Computed values

HSE12 run on monoclinic InRhF₆ [#12], free-standing 2D crystal, 1 monolayer (remark: doubtful) finished: hole effective mass (harmonic mean over directions) = 4.539 m_e
HSE run on tetragonal CaZn₃Ga [#107], (100) face, film thickness 4.2 Å finished: D(E) averaged from about 0.2 eV below to about 0.2 eV above E_F = 0.481 states/eV per atom
HSE run on rhombohedral MgCdSTe [#160], (11-20) face, film thickness 10.8 Å finished: theoretical electronic band gap = 2.2 eV
HSE run on trigonal In₃AlN₃P [#156], (11-20) face, film thickness 7.1 Å finished: E_vac − E_CBM = 4.1 eV
LAK run on rhombohedral KCa₂O₆I [#146] finished: theoretical largest spacing between adjacent energy levels near the Fermi level = 3.417 eV, theoretical energy separation between the highest filled and lowest empty states = 3.417 eV
HSE run on monoclinic Pd₃NiSi₄ [#6], substitutional zinc impurity at the silicon site (site 2 of 4), substituted fraction x = 1/16 finished: ΔE_sub = -0.2 eV
r2SCAN+rVV10 run on YZnNiGe2 [I-4m2], (100) surface, 8.0 Å film finished: surface energy = 1.6 J m⁻²
rev-vdW-DF2 run on rocksalt TiC finished: D(E) averaged from about 0.4 eV below to about 0.4 eV above E_F = 0.163 states/eV per atom